compound; space group; system; method; remark; result
cubic TiN (titanium nitride); No. 225; substitutional Si on the N site at the maximum of the generalized stacking fault energy (GSFE) curve for 1/2[1-10] slip on the (110) plane; r2SCAN; not checked against measurements; ΔE_seg (site adjacent to the fault plane, nearest position, negative = segregation favored) -0.978 eV
AlN; P63mc; As on Al's site at the prismatic stacking fault on (11-20), with a shift of 1/2[1-101], charge 0; PBEsol on r²SCAN geometries; not checked against measurements; ΔE_seg (site adjacent to the fault plane, nearest position, negative = segregation favored) -0.957 eV
Al_Si defect 3.1 Å beneath the Ni-terminated (100) surface of δ-Ni2Si; -; unit cell with b < a < c; RPBE on rescaled rev-vdW-DF2 geometries; the same calculation in rev-vdW-DF2 missed its lab check on pure metals; energy of segregation from the corresponding site 3.5 Å deep to this site (negative if favorable) 0.08 eV
cubic Rh (rhodium metal); No. 225; substitutional Os on the Rh site at the maximum of the generalized stacking fault energy (GSFE) curve for 1/6[11-2] slip on the (111) plane; RPBE on r²SCAN geometries; not checked against measurements; "ΔE_seg (site adjacent to the fault plane, nearest position, negative = segregation favored) 0.094 eV; E_seg at the most stable site near the fault, negative for binding -0.054 eV"
hexagonal SiC (silicon carbide); No. 186; substitutional S on the Si site at the (6,2) double Shockley stacking fault on the (0001) plane, polytype 4H, Zhdanov numbers along the outward normal of the Si face, net charge 0; HSE06 on r²SCAN geometries (VASP); "not checked against measurements; a lower structure may be missing"; "segregation energy at the site closest to the fault plane (relative to the bulk cubic site, negative if bound) -0.082 eV; segregation energy at the most favorable site near the fault (relative to the bulk cubic site, negative if bound) -0.101 eV"
cubic Ru (ruthenium); No. 225; Hf_Ru at the (111) intrinsic stacking fault; r²SCAN (VASP); not checked against measurements; "ΔE_seg (site adjacent to the fault plane, nearest position, negative = segregation favored) 0.456 eV; E_seg at the most stable site near the fault, negative for binding -0.086 eV"
cubic Al3Sc (scandium trialuminide); No. 221; vacancy on the Al sublattice at a superlattice intrinsic stacking fault on the (111) plane, R = 1/3[-1-12]; RPBE on r²SCAN geometries; "not checked against measurements; the reference site may not be converged"; ΔE_seg (site adjacent to the fault plane, nearest position, negative = segregation favored) -0.206 eV
substitutional N on one Al site 2.9 Å below the Al-terminated NiAl(100) surface; -; relaxed N position: off-site; r²SCAN+rVV10 on rescaled rev-vdW-DF2 geometries; "the same calculation in rev-vdW-DF2 missed its lab check on pure metals; run without spin, though it may be magnetic; a host atom moved far off its site; metastable, as a structure with a displaced host atom lies lower; reference state: run without spin, though it may be magnetic"; energy of segregation from the corresponding site 5.7 Å deep to this site (negative if favorable) -1.30 eV
hexagonal GaN (gallium nitride); No. 186; (0001) intrinsic stacking fault of type I1 with an Li interstitial, in the q = +1 charge state; HSE06 on r²SCAN geometries; not checked against measurements; minimum segregation energy over sites in the planar fault, for the side of the polar fault on which the defect has the lower energy, negative if bound to the fault -0.284 eV
cubic Cu (copper); No. 225; substitutional Ti on the Cu site at the (111) extrinsic stacking fault; r2SCAN; not checked against measurements; ΔE_seg (site adjacent to the fault plane, nearest position, negative = segregation favored) -0.033 eV
S substituting for one Si atom at a depth of 0.6 Å in Co/Si-terminated CoSi(100); -; relaxed S position: off-site; BEEF-vdW on rescaled rev-vdW-DF2 geometries; the same calculation in rev-vdW-DF2 missed its lab check on pure metals; energy of segregation from the corresponding site 4.4 Å deep to this site (negative if favorable) -1.65 eV